Calculated properties

Within PBE0-D3(BJ)//ωB97X-D3(BJ), the gas-phase dissociative electron attachment e⁻ + AsMe2(NiPr2) → AsMe2 + NiPr2⁻ (remark: not checked against measurements) is found to have a thermochemical threshold energy at 0 K of 1.61 eV.